Crystal; Space group; Method; Energy of formation [eV per atom]
orthorhombic FeMg14O16Sr; No. 47; r2SCAN+U; -2.85
La8GaGe2; C2/m; r2SCAN; -0.47